According to GGA-PBEsol, Ti2Ir3Pt3 in No. 47 has a density of electronic states g(E) within roughly 0.4 eV on either side of the Fermi level of 0.469 states/eV per atom. According to GGA-PBEsol, PdPt7Zn3 in No. 8 has a density of electronic states g(E) within roughly 0.4 eV on either side of the Fermi level of 0.805 states/eV per atom and a mixing energy relative to Pd8Zn3 and Pt8Zn3 in the C2/m structure of -5.340 meV atom⁻¹. At the r²SCAN level, a neutral Zn-on-Pd antisite (next to 4 Mo and 8 Pd) in MoPd6Zn in P4/mmm (32-atom cell) shows a density of electronic states g(E) within roughly 0.4 eV on either side of the Fermi level of 0.561 states/eV per atom. According to vdW-DF-C09, LaAuAs in No. 156 has a density of electronic states g(E) within roughly 0.4 eV on either side of the Fermi level of 0.553 states/eV per atom.